First-principles data

At the SevenNet-0 (machine-learned potential) level, Sc3Zn2Sn (space group P4/mmm) shows a bulk modulus of 75 GPa.

At the r²SCAN level, MgHg2Zn3S6 (space group P3m1) shows a harmonic mean of the directional hole effective masses of 0.505 m₀.

According to r²SCAN, ordered Mg3Si0.5Sn0.5 (space group Amm2) (remark: doubtful: the k-mesh, or the interpolation on it, may be too coarse) has a unit-cell parameter a of 5.043 Å, a b-axis lattice constant of 6.264 Å and a c of 10.75 Å.

According to LDA+U, CuMn2As2O8 (space group P-1) (on the lattice of CuZn2As2O8) (remark: doubtful) has a net magnetic moment μ of 0.69 μB per atom.

At the PET-OMAD-S (machine-learned potential) level, KCu3Se2 (space group P-3m1) shows a mean atomic volume of 24.8 A^3/atom.

At the LDA (VWN) level, Y2ZnSb (space group Amm2) shows a density of states within about 0.2 eV of the Fermi energy of 0.783 states/eV per atom and an average Fermi velocity of 3.003 10⁵ m/s.

At the PBEsol level, Li2GeS3 (space group Cc) shows a static k value of 7.6.

According to RS-DDH, GeAl2O4 (space group Ama2) has a calculated VBM–CBM gap of 6.56 eV.

According to PBEsol, ordered Al0.5Ga0.5PTe3Se (space group P1) has a Voigt–Reuss–Hill shear modulus of 12.47 GPa, a Young's modulus (Voigt–Reuss–Hill average) of 31.40 GPa, a maximum phonon frequency at Γ (simulation cell) of 389.1 cm^-1, an E_mix (ref. AlPTe3Se and GaPTe3Se, both P1) of -0.023 meV per atom, a Poisson's ratio (Voigt–Reuss–Hill average) of 0.259 and a polycrystalline longitudinal sound velocity of 2.749 km s⁻¹.

At the PBEsol level, In5GaAs3PSb2 (space group P1) (remark: without LO-TO splitting) shows an ω_max(Γ) of 302 cm^-1.

At the HISS level, Ag2GeSTe2 (space group Cmc21) shows a calculated E_g^dir of 1.169 eV.

At the AFQMC level, K2SnBr4 (space group C2/m) shows a cohesive energy per atom of 3.054 eV atom⁻¹.

At the PET-OMat-S (machine-learned potential) level, Rb2HgTe (space group Fm-3m) shows a Voigt–Reuss–Hill shear modulus of 7.66 GPa, a Young's modulus (Voigt–Reuss–Hill average) of 19.07 GPa, a c11 of 20.43 GPa, a c12 of 8.47 GPa, a c44 of 9.04 GPa and a Poisson's ratio (Voigt–Reuss–Hill average) of 0.245.

According to HSE06, CrFe4Pd (space group F-43m) (remark: without LO-TO splitting) has an ω_max(Γ) of 363 cm^-1.

At the PBEsol level, Sr2Sb2O5 (space group C2/m) shows a mean atomic volume of 17.4 A^3/atom.

At the HISS level, MoMnAl (space group I4mm) (remark: without LO-TO splitting) shows an ω_max(Γ) of 392 cm^-1.

At the r²SCAN level, NbRuIrCo (space group Pmmm) (-0.8% biaxial strain in the (001) plane) shows a mean atomic volume of 13.6 A^3/atom.

According to PBEsol, ordered CdBeS1.5Se0.5 (space group Amm2) (at 7.5 GPa) has a calculated VBM–CBM gap of 1.67 eV.

At the PBEsol0 level, Ca4Si2Se7S (space group Pm) (-0.8% biaxial strain in the (100) plane) shows a calculated E_g^dir of 3.963 eV.

At the HSE06 level, alpha-Li2O (+1.6% uniaxial strain along [110]) shows a calculated VBM–CBM gap of 6.56 eV. Measurements on unstrained Li2O (Fm-3m) find a band gap of 8.0 eV (single crystal).

At the r²SCAN level, TaTi3Si2Ge2 (space group Pm) shows an electron-phonon coupling constant λ of 0.392 and a mean free path l_e of conduction electrons at 300 K of 5.163 nm.

According to SevenNet-l3i5 (machine-learned potential), Fe8B3C (space group P422) has a bulk modulus of 248 GPa.

According to r²SCAN, Na2CuBi (space group Cmcm) has a mean atomic volume of 25.6 A^3/atom.

At the LDA level, NaMnSb (space group P4/nmm) shows a net magnetic moment μ of 0.00 μB per atom.